[PBEsol+U] NaScO2 (R-3m, rhombohedral) (remark: doubtful): directionally averaged hole effective mass (harmonic mean) = 0.897 m_0
[r²SCAN] 36H-SiC (P3m1), +4.5% shear strain between [0001] and [11-20] (remark: doubtful: the result may have an error that comes from the set-up or the analysis): directionally averaged hole effective mass (harmonic mean) = 1.057 m_0; vs expt.: unstrained SiC (alpha, wurtzite, P63mc): hole mass = 1 m_e (300 K)
[GGA-PBEsol] SrTiPb2O6 (P4mm, tetragonal) (remark: doubtful): directionally averaged hole effective mass (harmonic mean) = 1.500 m_0
[GGA-PBEsol] Na2ZnSiSe4 (I-4, tetragonal), under 6 GPa: directionally averaged hole effective mass (harmonic mean) = 0.413 m_0
[r2SCAN+rVV10] Cs8SeSTe2 (P2/m, monoclinic), in the Rb8SeSTe2 lattice (remark: doubtful): directionally averaged hole effective mass (harmonic mean) = 1.794 m_0
[GGA-PBEsol] GeSi5 (R32, rhombohedral) (remark: doubtful: the gap is so narrow that the bands may be inverted): directionally averaged hole effective mass (harmonic mean) = 0.235 m_0
[DFT-LDA] C3I3N3 (R-3c, rhombohedral), under 4.5 GPa: directionally averaged hole effective mass (harmonic mean) = 1.261 m_0
[r2SCAN+D3(BJ)] C5FeO5 (C2/c, monoclinic), under 1.5 GPa (remark: doubtful): directionally averaged hole effective mass (harmonic mean) = 5.569 m_0
[GGA-PBEsol] Al5N3As2 (C2) (remark: doubtful): directionally averaged hole effective mass (harmonic mean) = 1.098 m_0
[rSCAN] MgZnMo2O8 (P2) (remark: doubtful): directionally averaged hole effective mass (harmonic mean) = 2.396 m_0
[PBEsol+D3(BJ)] C16H10ZnN4O2 (P-1, triclinic): directionally averaged hole effective mass (harmonic mean) = 2.547 m_0
[optB88-vdW] C18H12P4 (P-1, triclinic) (remark: doubtful): directionally averaged hole effective mass (harmonic mean) = 2.022 m_0
[HISS] LiLa2FeO6 (R-3, rhombohedral), under uniaxial strain of -1.5% in the [0001] direction (remark: not the ground state): directionally averaged hole effective mass (harmonic mean) = 1.371 m_0, largest local magnetic moment (spin contribution) = 2.811 μ_B
[vdW-DF] YGaI2Cl2 (P-1): directionally averaged hole effective mass (harmonic mean) = 0.772 m_0
[DFT-LDA] RbO4Cl (P4_2/nmc, tetragonal) (remark: doubtful): directionally averaged hole effective mass (harmonic mean) = 2.929 m_0
[MGGAC] In2Al5P4As3 (R3m, rhombohedral): directionally averaged hole effective mass (harmonic mean) = 0.383 m_0